DFT results

Calculations on Nb2Cr3B4 [P21/c] with r²SCAN yield an average interband ε₂ between 800 and 2500 nm of 49.
With r2SCAN shifted to the HSE06 gap + spin-orbit coupling, we obtain for Rb$_{3}$K$_{2}$NpO$_{6}$ [C2/m] a photon energy at which the direct absorption coefficient reaches 1 μm⁻¹ of 3.43 eV, a computed optical absorption onset relative to E$_{g}$ of 0.44 eV, a photon energy at which the direct absorption coefficient reaches 10 μm⁻¹ of 4.61 eV, a direct optical absorption coefficient α at λ = 589 nm of 0.00 per μm and a photovoltaic efficiency limit of a 0.5 μm film from direct optical transitions of 2.2 %.